[HSE06] Sn4PbGeSi2 (Cm), +1.5% biaxial strain in the (001) plane: volume = 30.3 Å³/atom
[r2SCAN] SrPtZn (P63/mmc): ΔHf = -0.78 eV/atom
[PBEsol] Sr3AsClBr2 (P4/mmm): ΔHf = -1.98 eV/atom
[PBEsol] Li2ZnSiSe4 (I-4), on the lattice of Li2CdSiSe4: min. optical phonon freq. at Γ (imag. as negative) = 65.83 cm^-1
[r2SCAN] Ti6Al3CN2 (C2/m), on the lattice of Hf6Al3CN2 (remark: without LO-TO splitting): highest Γ-point phonon frequency = 572 cm^-1
[r2SCAN] NaCdTeI (R3m): density ρ = 5.032 g/cm³, mean nearest-neighbor separation = 3.009 Å, length of lattice vector a = 4.484 Å, cell parameter along the c axis = 22.17 Å, Cd-site bond length averaged over the 6 nearest neighbours = 3.148 Å
[HSE06] InGaAl2N4 (Amm2): calculated bandgap energy = 2.89 eV
[HISS] TaNbSiC3 (P3m1): volume = 12.7 Å³/atom
[PBEsol] Pd2InHf (Cmmm): calculated bandgap energy = 0.00 eV [experiment: Pd2InHf (Heusler, Fm-3m): band gap 0 eV (a metal, no gap)]
[HSE06+D3] H2Sb2ZrO6 (P-3m1): calculated bandgap energy = 4.90 eV
[r2SCAN] Zn4SSe2Te (Pmm2) (remark: without LO-TO splitting): highest Γ-point phonon frequency = 288 cm^-1
[PBEsol] Zr2TiPt3GeSi2 (Imm2), +0.75% shear strain between [010] and [001]: min. optical phonon freq. at Γ (imag. as negative) = 93.98 cm^-1, ε∞ (isotropic average) = 17.31, n_avg (long-wavelength limit, mean over directions) = 4.160
[HISS] Ni2AuAl (P4/mmm): near-Fermi-level density of states (DOS, window half-width ≈ 0.2 eV) = 0.142 states/eV per atom
[MS-B86bl] PbWO4 (Cmcm) (remark: doubtful): effective mass of electrons = 0.59 m₀
[HSE06] TiAu2 (P4/nmm): near-Fermi-level density of states (DOS, window half-width ≈ 0.2 eV) = 0.409 states/eV per atom
[AM05] Al2In2P3As (P3m1): volume = 23.6 Å³/atom